Calculated properties

the gas-phase dissociative electron attachment e⁻ + CF3CHO → CF2CHO⁻ + F, parent molecule: trifluoroacetaldehyde by r2SCAN-D4//ωB97X-D3(BJ) (remark: not checked against measurements) → thermochemical threshold energy at 0 K 3.06 eV